DFT results

BaPd4Sb4 in I4/m, No. 87
functional: r2SCAN
mass density: 8.52 g cm⁻³
E_hull (compound itself excluded from the hull): 99 meV atom⁻¹
E_coh per atom: 3.75 eV/atom
DOS at the Fermi level: 0.46 per eV per atom

NaCuIn2Te4 in I-4, No. 82
functional: r2SCAN
bulk modulus K: 36 GPa

SnS2 in R-3m, No. 166
functional: TASK
theoretical Eg^dir − Eg (TASK): 0.32 eV

TlDySe2 in R-3m
functional: HSE06 with spin-orbit coupling where it matters
remark: without spin-orbit coupling
electron effective mass m*: 0.66 m_0

ZnV4S8 in F-43m, No. 216
functional: r2SCAN
net spin moment: 0.46 μ_B/atom

Mg2BeTa6O11 in P3m1, No. 156
functional: r2SCAN
shear modulus: 107 GPa
Young modulus: 274 GPa

KVWO6 in Pna21, No. 33
functional: r2SCAN
net spin moment: 0.00 μ_B/atom

KNbTe2 in P-6m2, No. 187
functional: r2SCAN+rVV10
shear modulus: 31 GPa
Young modulus: 78 GPa

RbBePO4 in Pna21, No. 33
functional: r2SCAN, for one domain at 0 K
absolute c-axis piezoelectric strain coefficient d33: 2.5 pC/N

V6IrSi in F4132, No. 210
functional: r2SCAN
formation energy from the elements: -0.54 eV/atom

RuBe3 in Pmmn, No. 59, (101) surface plane
functional: r2SCAN
E_vac − EF: 4.55 eV

SnGe4Te5 in R3m, temperature: 600, bands: hse06, carriers: electrons, doping: 19
functional: strained cells' levels (r2SCAN, without spin-orbit coupling)
electron deformation potential: 2.9 eV

ZnBe4Te4Se in R3m, No. 160
functional: HSE06
net spin moment: 0.00 μ_B/atom

Sr3Ca2Ge2N6 in C2/c, No. 15
functional: HSE06
formation energy from the elements: -0.71 eV/atom

GeSiB2As4O13 in P1, No. 1, (1-10) surface plane
functional: r2SCAN
surface energy: 0.29 J m-2

Ti6B2C3O2 in R-3m, No. 166
functional: r2SCAN
mass density: 4.97 g cm⁻³
E_hull (compound itself excluded from the hull): 8 meV atom⁻¹
E_coh per atom: 6.92 eV/atom
DOS at the Fermi level: 0.25 per eV per atom

Ti5Pb3 in Cmcm, No. 63
functional: r2SCAN
√⟨v_F²⟩: 1.91 10⁵ m/s
plasma frequency ωp along a: 1.26 eV
plasma frequency for light polarized along b: 1.12 eV
plasma frequency ωp along c: 2.43 eV

Ba3SiO2N2 in Pnma, No. 62, temperature: 300
functional: Boltzmann equation in PET-MAD, on a structure that the potential relaxed and DFT didn't
MLIP-BTE fraction of phonon thermal conductivity arising from intermode tunneling at 300 K: 39.41 %
relative contribution of four-phonon processes to the scattering of heat-carrying modes at 300 K, from the Boltzmann transport equation with a machine-learned potential: 17.4 %
κ-weighted median phonon MFP (MLIP, BTE, 300 K): 2.1 nm
lattice thermal conductivity along the a axis at 300 K from the Boltzmann transport equation with a machine learning interatomic potential: 0.81 W/(m K)
MLIP-BTE κl ∥ b at 300 K: 1.06 W/(m K)
lattice contribution to the c-axis thermal conductivity at 300 K from Boltzmann transport theory with a machine learning potential (MLP): 0.75 W/(m K)

Pt2SnSiSe2 in R3, temperature: 300
functional: Boltzmann equation in r2SCAN+rVV10
Tr(κL)/3 at 300 K from DFT (r2SCAN) and the Boltzmann transport equation: 11.36 W/(m K)
smallest eigenvalue of the κL tensor at 300 K (r2SCAN-BTE): 10.85 W/(m K)
κph anisotropy ratio (max/min, 300 K, r2SCAN-BTE): 1.07
average frequency-normalised phonon linewidth at 300 K (Boltzmann transport, r2SCAN): 0.34 %
relative coherence contribution to the lattice thermal conductivity at 300 K (BTE, r2SCAN): 1.01 %

AgInSn in F-43m
functional: r2SCAN
atomic volume: 24.6 Å³/atom

SiTe2 in I-42d, No. 122, temperature: 900, bands: hse06, carriers: electrons, doping: 19
functional: perturbation theory (r2SCAN)
ε_inf specified in the AMSET settings: 7.6

LaBi2O3Cl3 in P4/nmm, No. 129, wavelength: 248, thickness: 2000, diameter: 80, bias: 5, gap: HSE06, bands: semilocal
functional: a photodiode's simulation (drift-diffusion, with HSE06's gap and AMSET on r2SCAN's bands)
photodiode f_3dB: 1.38 GHz
quantum efficiency η at λ = 248 nm: 100 %
bandwidth-efficiency product: 1.38 GHz
saturation photocurrent density: 339.5 A/cm²

Zr3TaO3NS4 in C2/m, No. 12
functional: HSE06
theoretical energy gap: 2.50 eV

Mg2PbAs2 in P63/mmc, No. 194
functional: r2SCAN+rVV10
formation energy from the elements: -0.50 eV/atom